| compound | system | method | total charge on the outer waters from IAO population analysis [e] |
|---|---|---|---|
| [PtCl₅(H₂O)]⁻ in aqueous solution | singlet with an octahedral ligand arrangement | ωB97M-V/SMD//B3LYP-D4 with 12 explicit outer waters | 0.02 |
| aqueous [TiCl₃(H₂O)₃]⁺ ion | singlet with an octahedral ligand arrangement | ωB97M-V/SMD//B3LYP-D4 with 12 explicit outer waters | 0.62 |
| aqueous species IrCl(H₂O)₅²⁺ | singlet with an octahedral ligand arrangement | ωB97M-V/SMD//B3LYP-D4 with 12 explicit outer waters | 0.77 |
| aqueous [ZnF2(H2O)4] | octahedral, singlet | ωB97M-V/SMD//B3LYP-D4 with 12 explicit outer waters | -0.01 |
| aqueous [Hf(HPO4)(H2PO4)(OH)(H2O)3] | pentagonal bipyramidal, singlet, ligand bound by 3 phosphoryl O, protonated at phosphoryl O ×3; ligand, in any protonation state: phosphate | ωB97M-V/SMD//B3LYP-D4 with 12 explicit outer waters | 0.23 |
| aqueous [TaO(NH₃)(OH)₃(H₂O)] complex | singlet with an octahedral ligand arrangement | ωB97M-V/SMD//B3LYP-D4 with 12 explicit outer waters | 0.00 |
| aqueous [Au(C₂O₄)(OH)(H₂O)] complex | square planar, singlet, ligand bound by 2 carboxyl O; ligand, in any protonation state: oxalate | ωB97M-V/SMD//B3LYP-D4 with 12 explicit outer waters | 0.20 |
| aqueous species In(H₂PO₂)(H₂O)₅²⁺ | octahedral, singlet, ligand bound by 1 O; ligand, in any protonation state: hypophosphite | ωB97M-V/SMD//B3LYP-D4 with 12 explicit outer waters | 0.65 |